Simulation summary

Within DD-PBE0 on HSE06 geometries, Si on Ga's site next to a vacancy of Ga in β-Ga2O3 (C2/m) (charge -1, spin 1/2, on the Ga site with 4 O at a mean 1.84 Å and the Ga site with 4 O at a mean 1.84 Å, about Cs symmetry, nucleus: O with 4 Ga at 1.87 to 2.12 Å, 2.56 Å from the atom with the most spin, mean of 2 alike) (remark: this charge is never the stable one) is found to have an isotropic ¹⁷O HFCC of -7.38 MHz, a uniaxial hyperfine constant b of the oxygen-17 nucleus (A∥ = a + 2b) of -7.28 MHz, an e²qQ/h for ¹⁷O of -2.29 MHz and a spin density integrated over the atom's Voronoi cell of 0.038 electrons.
Within DD-PBE0 on HSE06 geometries, the Cᵢ defect in monoclinic ZrO₂ (charge -1, spin 1/2, about C1 symmetry, nucleus: O with 3 Zr at 2.06 to 2.10 Å, 3.58 Å from the atom with the most spin) (remark: this charge is never the stable one) is found to have an isotropic ¹⁷O HFCC of -4.48 MHz, a uniaxial hyperfine constant b of the oxygen-17 nucleus (A∥ = a + 2b) of -2.98 MHz, an e²qQ/h for ¹⁷O of -1.02 MHz and a spin density integrated over the atom's Voronoi cell of 0.019 electrons.
A Zr(Si)-Oᵢ pair in α-quartz SiO₂ (charge +2, spin 1, about C1 symmetry, nucleus: O with 1 O at 1.22 Å and 1 Si at 1.91 Å, 1.22 Å from the atom with the most spin) was studied in HSE06, where its isotropic ¹⁷O HFCC equals -45.0 MHz, its uniaxial hyperfine constant b of the oxygen-17 nucleus (A∥ = a + 2b) equals 33.6 MHz, its e²qQ/h for ¹⁷O equals -10.1 MHz, its electric field gradient asymmetry parameter equals 0.22, its spin density integrated over the atom's Voronoi cell equals 0.712 electrons and its integrated s spin density inside the atomic PAW sphere equals 0.014 electrons.
The Fe(Hf) defect in ZrHfO₄ (Pc, no. 7) (polar orthorhombic phase, Hf and Zr in alternate (001) planes, charge -1, spin 5/2, about C1 symmetry, nucleus: O with 2 Zr at 2.10 to 2.23 Å, 1 Fe at 2.17 Å and 1 Hf at 2.24 Å, 2.17 Å from the atom with the most spin) was studied in DD-PBE0 on HSE06 geometries, where its isotropic ¹⁷O HFCC equals -8.57 MHz, its uniaxial hyperfine constant b of the oxygen-17 nucleus (A∥ = a + 2b) equals -2.73 MHz, its e²qQ/h for ¹⁷O equals -1.71 MHz and its spin density integrated over the atom's Voronoi cell equals 0.085 electrons.
Within PBEsol on HSE06 geometries, the Mo(Hf) defect in monoclinic HfO₂ (charge -1, spin 3/2, about C1 symmetry, nucleus: O with 2 Hf at 2.00 to 2.11 Å and 1 Mo at 2.02 Å, 2.02 Å from the atom with the most spin) is found to have an isotropic ¹⁷O HFCC of 1.79 MHz, a uniaxial hyperfine constant b of the oxygen-17 nucleus (A∥ = a + 2b) of 1.87 MHz, an e²qQ/h for ¹⁷O of -1.39 MHz and a spin density integrated over the atom's Voronoi cell of 0.101 electrons.
A N(O)-V(O) pair in zircon-type HfSiO₄ (charge 0, spin 1/2, about Cs symmetry, nucleus: O with 1 Si at 1.63 Å and 2 Hf at 2.14 to 2.22 Å, 3.5 Å from the atom with the most spin, mean of 2 alike) was studied in r²SCAN on HSE06 geometries (remark: this charge is never the stable one; in a test radical the isotropic part was over 25% off the all-electron value), where its isotropic ¹⁷O HFCC equals -8.79 MHz and its uniaxial hyperfine constant b of the oxygen-17 nucleus (A∥ = a + 2b) equals -3.04 MHz.
A C(O)-Hᵢ pair in sapphire (Al₂O₃) (charge 0, spin 1/2, about C1 symmetry, nucleus: O with 4 Al at 1.84 to 2.04 Å, 2.59 Å from the atom with the most spin) was studied in r²SCAN on HSE06 geometries (remark: in a test radical the isotropic part was over 25% off the all-electron value), where its isotropic ¹⁷O HFCC equals -25.8 MHz and its uniaxial hyperfine constant b of the oxygen-17 nucleus (A∥ = a + 2b) equals -7.38 MHz.
Within r²SCAN on HSE06 geometries, a vacancy of O next to a vacancy of Zn in InGaZnO4 (P2/m) (Ga and Zn ordered in rows, charge +1, spin 1/2, on the O site with 2 Ga and 2 Zn at a mean 1.99 Å, about C1 symmetry, nucleus: O with 2 Ga at 1.84 Å and 1 Zn at 2.20 Å, 3.01 Å from the atom with the most spin) (remark: in a test radical the isotropic part was over 25% off the all-electron value) is found to have an isotropic ¹⁷O HFCC of -12.7 MHz and a uniaxial hyperfine constant b of the oxygen-17 nucleus (A∥ = a + 2b) of -17.1 MHz.
Within HSE06, a vacancy of O next to a vacancy of Ti in rutile TiO2 (P42/mnm) (charge -1, spin 1/2, about C1 symmetry, nucleus: O with 2 Ti at 1.75 to 1.86 Å, 2.77 Å from the atom with the most spin) (remark: this charge is never the stable one) is found to have an isotropic ¹⁷O HFCC of -4.57 MHz, a uniaxial hyperfine constant b of the oxygen-17 nucleus (A∥ = a + 2b) of -3.63 MHz, an e²qQ/h for ¹⁷O of -0.87 MHz, an electric field gradient asymmetry parameter of 0.39, a spin density integrated over the atom's Voronoi cell of 0.022 electrons and an integrated s spin density inside the atomic PAW sphere of 0.001 electrons.
Within r²SCAN on HSE06 geometries, the Al(Sn) defect in rutile SnO₂ (P4₂/mnm, no. 136) (charge +1, spin 1, about C1 symmetry, nucleus: O with 1 Al at 2.09 Å and 2 Sn at 2.21 to 2.23 Å, with the most spin, mean of 2 alike) (remark: in a test radical the isotropic part was over 25% off the all-electron value) is found to have an isotropic ¹⁷O HFCC of -46.9 MHz and a uniaxial hyperfine constant b of the oxygen-17 nucleus (A∥ = a + 2b) of -56.2 MHz.
Within r²SCAN on HSE06 geometries, a V(O)-V(Si) pair in sinoite (Si₂N₂O) (charge -3, spin 1/2, about C1 symmetry, nucleus: O with 2 Si at 1.63 Å, 3.75 Å from the atom with the most spin) (remark: in a test radical the isotropic part was over 25% off the all-electron value) is found to have an isotropic ¹⁷O HFCC of -5.12 MHz and a uniaxial hyperfine constant b of the oxygen-17 nucleus (A∥ = a + 2b) of -0.37 MHz.
The V(Ge) defect in rutile GeO₂ (charge -3, spin 1/2, about C1 symmetry, nucleus: O with 3 Ge at 1.87 to 1.91 Å, 2.67 Å from the atom with the most spin) was studied in HSE06, where its isotropic ¹⁷O HFCC equals -3.41 MHz, its uniaxial hyperfine constant b of the oxygen-17 nucleus (A∥ = a + 2b) equals -3.37 MHz, its e²qQ/h for ¹⁷O equals 7.65 MHz, its electric field gradient asymmetry parameter equals 0.14, its spin density integrated over the atom's Voronoi cell equals 0.016 electrons and its integrated s spin density inside the atomic PAW sphere equals 0.001 electrons.